crystal	space group	system	method	surface energy [J/m2]
Y6CSe5	C2/m	(010) surface, 11.9 Å film	DFT-PBEsol	0.9